Calculated properties

crystal	case	functional	remark	energy of the initial state relative to the neutral passivated site alone and HF in the gas [eV]	energy of the transition state relative to the neutral passivated site alone and HF in the gas [eV]	energy of the final state relative to the neutral passivated site alone and HF in the gas [eV]	reaction energy from separated reactants to separated products [eV]
a Si dangling bond (backed by two Si and one O) near the interface of HfO2 on Si(001)	0.6 Å into the Si from interface 2, the lower (001) face of Si against HfO2, total charge 0, reaction: Si-H + HF → Si-F + H2	HSE06	one path at one site in one model; not checked against measurements	0.16	1.27	-1.05	-1.17